## Co1 La1 Mg2 (Cmcm)
DFT (r2SCAN) results
volume: 22 Å³/atom

## ordered Sr0.5Ca0.5GaSi (P63/mmc)
DFT (r2SCAN) results
formation energy: -0.5 eV/atom

## Mg3Al4 (R-3m)
DFT (r2SCAN) results
elastic constant (C11): 92.0 GPa
elastic constant (C12): 59.2 GPa
elastic constant (C13): 26.8 GPa
elastic constant (C33): 60.8 GPa
elastic constant (C44): 24.9 GPa
elastic constant (C14): 11.1 GPa

## Al20 Ti2 Yb1 (Fd-3m)
DFT (r2SCAN) results
elastic constant (C11): 155 GPa
elastic constant (C12): 61.6 GPa
elastic constant (C44): 73.7 GPa

## Ba2 Li3 Se6 U1 (C2/m)
r²SCAN+rVV10 results
formation energy: -1.7 eV/atom

## LaY2NpO8 (P2/m)
DFT (r2SCAN) results
formation energy: -3.4 eV/atom

## Pt9 V2 Zn1 (P4/mmm)
DFT (r2SCAN) results
magnetic moment: 0.0 μB/atom

## Cl7 Se1 Ta3 (P3m1)
r²SCAN+rVV10 results
nearest neighbours (Ta–Cl): 2.41 Å
nearest neighbours (Ta–Se): 2.51 Å

## Cr2 Cs1 F11 Ra2 (I4/mmm)
r²SCAN+U results
largest spin moment within a sphere: 2.40 μB

## tetragonal double perovskite Sr2ZnWO6
hybrid DFT (HSE06) results
calculated band gap: 4.6 eV

## In2 Pd3 Pt4 (C2/m)
DFT (r2SCAN) results
interband ε2 (3 eV): 11
interband ε2 (5 eV): 5.3

## Al1 Co2 Sc1 (Fm-3m)
DFT (r2SCAN) results
nearest neighbours (Co–Al): 2.58 Å
nearest neighbours (Sc–Co): 2.58 Å